We ran DFT-PBE on orthorhombic Ir5La2B4 in #69 and found that its ΔHf is -0.71 eV per atom. We ran DFT-r2SCAN on tetragonal BeFeMnSi in #119 and found that its ΔHf is -0.18 eV per atom. When triclinic CuCd2P2O8 in #2 is calculated with DFT-PBE, the ΔHf is -1.70 eV per atom. We ran r2SCAN+U on orthorhombic Co6Li11O18 in #43 and found that its ΔHf is -1.59 eV per atom. When cubic UGaBa2O6 in #225 is calculated with r2SCAN+U, the ΔHf is -3.15 eV per atom. When orthorhombic BPS4 in #23 is calculated with DFT-HSE06, the ΔHf is -0.38 eV per atom. When triclinic RuSb2Te in #2 is calculated with DFT-r2SCAN, the ΔHf is -0.31 eV per atom. We ran r2SCAN+D4 on monoclinic P4S3NH3 in #11 and found that its ΔHf is -0.22 eV per atom. We ran DFT-r2SCAN on rhombohedral Co3La in #166 and found that its ΔHf is 0.06 eV per atom. We ran DFT-r2SCAN on orthorhombic OsMn in #62 and found that its ΔHf is -0.03 eV per atom. We ran DFT-r2SCAN on Co20Al3B6 in Fm-3m and found that its ΔHf is -0.20 eV per atom. When MgCo2Ni2B4 in P42mc is calculated with DFT-r2SCAN, the ΔHf is -0.21 eV per atom. We ran DFT-r2SCAN on tetragonal AlMnBa2AsO3 in #129 and found that its ΔHf is -2.40 eV per atom. When KIr4B4 in P42/n is calculated with DFT-r2SCAN, the ΔHf is -0.30 eV per atom. We ran DFT-r2SCAN on hexagonal Sn2Mn6ZrGe2As2 in #191 and found that its ΔHf is -0.21 eV per atom. We ran DFT-r2SCAN on tetragonal CrLaN2 in #129 and found that its ΔHf is -1.13 eV per atom.